amorphous Si71H19O10 at 2.207 g/cm³ by r²SCAN+rVV10 (remark: a learned potential made the glass; this method failed its lab check; its conductivities tend to be low) -> Allen-Feldman thermal conductivity (100 K) 0.368 W/(m K), Allen-Feldman thermal conductivity (150 K) 0.475 W/(m K), Allen-Feldman thermal conductivity (200 K) 0.538 W/(m K), Allen-Feldman thermal conductivity (250 K) 0.577 W/(m K), Allen-Feldman thermal conductivity (400 K) 0.629 W/(m K), Allen-Feldman thermal conductivity (500 K) 0.643 W/(m K)
amorphous zirconium titanium niobium oxide (Zr0.43Ti0.38Nb0.19O2.095) by r²SCAN+rVV10 (remark: a learned potential made the glass; this method failed its lab check; its conductivities tend to be low) -> Allen-Feldman thermal conductivity (100 K) 0.478 W/(m K), Allen-Feldman thermal conductivity (150 K) 0.690 W/(m K), Allen-Feldman thermal conductivity (200 K) 0.845 W/(m K), Allen-Feldman thermal conductivity (250 K) 0.956 W/(m K), Allen-Feldman thermal conductivity (400 K) 1.13 W/(m K), Allen-Feldman thermal conductivity (500 K) 1.19 W/(m K)
amorphous Te-Sb (45 at.% Sb, balance Te) by r²SCAN+rVV10 (remark: a learned potential made the glass; this method failed its lab check; its conductivities tend to be low) -> Allen-Feldman thermal conductivity (100 K) 0.151 W/(m K), Allen-Feldman thermal conductivity (150 K) 0.157 W/(m K), Allen-Feldman thermal conductivity (200 K) 0.160 W/(m K), Allen-Feldman thermal conductivity (250 K) 0.161 W/(m K), Allen-Feldman thermal conductivity (400 K) 0.162 W/(m K), Allen-Feldman thermal conductivity (500 K) 0.163 W/(m K)
amorphous lanthanum hafnium oxide (La0.57Hf0.43O1.715) by r²SCAN+rVV10 (remark: a learned potential made the glass; this method failed its lab check; its conductivities tend to be low) -> Allen-Feldman thermal conductivity (600 K) 0.847 W/(m K)
amorphous Sb-S-Ge-Ga (30 at.% S, 25 at.% Ge and 13 at.% Ga, balance Sb) by r²SCAN+rVV10 (remark: a learned potential made the glass; this method failed its lab check; its conductivities tend to be low) -> Allen-Feldman thermal conductivity (100 K) 0.166 W/(m K), Allen-Feldman thermal conductivity (150 K) 0.179 W/(m K), Allen-Feldman thermal conductivity (200 K) 0.185 W/(m K), Allen-Feldman thermal conductivity (250 K) 0.188 W/(m K), Allen-Feldman thermal conductivity (400 K) 0.192 W/(m K), Allen-Feldman thermal conductivity (500 K) 0.192 W/(m K)
amorphous Ti-Sc-Zr-O (cation ratio Ti:Sc:Zr = 85:10:5) by r²SCAN+rVV10 (remark: a learned potential made the glass; this method failed its lab check; its conductivities tend to be low) -> Allen-Feldman thermal conductivity (100 K) 0.540 W/(m K), Allen-Feldman thermal conductivity (150 K) 0.804 W/(m K), Allen-Feldman thermal conductivity (200 K) 0.996 W/(m K), Allen-Feldman thermal conductivity (250 K) 1.13 W/(m K), Allen-Feldman thermal conductivity (400 K) 1.35 W/(m K), Allen-Feldman thermal conductivity (500 K) 1.42 W/(m K)
amorphous Si30Y6.1Ca4.5O30.9N28.5 by r²SCAN+rVV10 (remark: a learned potential made the glass; this method failed its lab check; its conductivities tend to be low) -> Allen-Feldman thermal conductivity (100 K) 0.408 W/(m K), Allen-Feldman thermal conductivity (150 K) 0.599 W/(m K), Allen-Feldman thermal conductivity (200 K) 0.739 W/(m K), Allen-Feldman thermal conductivity (250 K) 0.841 W/(m K), Allen-Feldman thermal conductivity (400 K) 1.02 W/(m K), Allen-Feldman thermal conductivity (500 K) 1.08 W/(m K)
amorphous Te-Ge-P-Si (26 at.% Ge, 14 at.% P and 7 at.% Si, balance Te) by r²SCAN+rVV10 (remark: a learned potential made the glass; this method failed its lab check; its conductivities tend to be low) -> Allen-Feldman thermal conductivity (600 K) 0.135 W/(m K)
amorphous Zr58Bi19Ti16Hf7 oxide by r²SCAN+rVV10 (remark: a learned potential made the glass; this method failed its lab check; its conductivities tend to be low) -> Allen-Feldman thermal conductivity (600 K) 1.01 W/(m K)
amorphous B0.554N0.446:H (8 at.% H, 2.849 g/cm3) by r²SCAN+rVV10 (remark: a learned potential made the glass; this method failed its lab check; its conductivities tend to be low) -> Allen-Feldman thermal conductivity (600 K) 2.99 W/(m K)
amorphous La22.5Al20.8O40.3N16.4 by r²SCAN+rVV10 (remark: a learned potential made the glass; this method failed its lab check; its conductivities tend to be low) -> Allen-Feldman thermal conductivity (100 K) 0.373 W/(m K), Allen-Feldman thermal conductivity (150 K) 0.519 W/(m K), Allen-Feldman thermal conductivity (200 K) 0.624 W/(m K), Allen-Feldman thermal conductivity (250 K) 0.698 W/(m K), Allen-Feldman thermal conductivity (400 K) 0.815 W/(m K), Allen-Feldman thermal conductivity (500 K) 0.851 W/(m K)
amorphous Se-Ge-Te-In (29 at.% Ge, 17 at.% Te and 14 at.% In, balance Se) by r²SCAN+rVV10 (remark: a learned potential made the glass; this method failed its lab check; its conductivities tend to be low) -> Allen-Feldman thermal conductivity (100 K) 0.153 W/(m K), Allen-Feldman thermal conductivity (150 K) 0.163 W/(m K), Allen-Feldman thermal conductivity (200 K) 0.167 W/(m K), Allen-Feldman thermal conductivity (250 K) 0.169 W/(m K), Allen-Feldman thermal conductivity (400 K) 0.171 W/(m K), Allen-Feldman thermal conductivity (500 K) 0.172 W/(m K)
amorphous Se-As-Sb (27 at.% As and 23 at.% Sb, balance Se) by r²SCAN+rVV10 (remark: a learned potential made the glass; this method failed its lab check; its conductivities tend to be low) -> Allen-Feldman thermal conductivity (100 K) 0.147 W/(m K), Allen-Feldman thermal conductivity (150 K) 0.156 W/(m K), Allen-Feldman thermal conductivity (200 K) 0.159 W/(m K), Allen-Feldman thermal conductivity (250 K) 0.161 W/(m K), Allen-Feldman thermal conductivity (400 K) 0.163 W/(m K), Allen-Feldman thermal conductivity (500 K) 0.163 W/(m K)
amorphous Sn63Zn26In11 oxide by r²SCAN+rVV10 (remark: a learned potential made the glass; this method failed its lab check; its conductivities tend to be low) -> Allen-Feldman thermal conductivity (600 K) 0.926 W/(m K)
amorphous Ge-Se-Te-Sb (30 at.% Se, 23 at.% Te and 13 at.% Sb, balance Ge) by r²SCAN+rVV10 (remark: a learned potential made the glass; this method failed its lab check; its conductivities tend to be low) -> Allen-Feldman thermal conductivity (100 K) 0.145 W/(m K), Allen-Feldman thermal conductivity (150 K) 0.152 W/(m K), Allen-Feldman thermal conductivity (200 K) 0.155 W/(m K), Allen-Feldman thermal conductivity (250 K) 0.156 W/(m K), Allen-Feldman thermal conductivity (400 K) 0.158 W/(m K), Allen-Feldman thermal conductivity (500 K) 0.158 W/(m K)
amorphous titanium aluminum hafnium oxide (Ti0.39Al0.37Hf0.24O1.815) by r²SCAN+rVV10 (remark: a learned potential made the glass; this method failed its lab check; its conductivities tend to be low) -> Allen-Feldman thermal conductivity (600 K) 1.23 W/(m K)